Ba2CuPtO6 (space group No. 164); r²SCAN+U; PDOS(E_F) of barium 5d orbitals per eV per atom of Ba: 0.050; PDOS(E_F) of copper 3d orbitals per eV per atom of Cu: 0.18; PDOS(E_F) of platinum 5d orbitals per eV per atom of Pt: 1.33; PDOS(E_F) of oxygen 2p orbitals per eV per atom of O: 0.45
CaMgSi2 (space group No. 62); r²SCAN; PDOS(E_F) of calcium 3d orbitals per eV per atom of Ca: 0.26; PDOS(E_F) of silicon 3p orbitals per eV per atom of Si: 0.15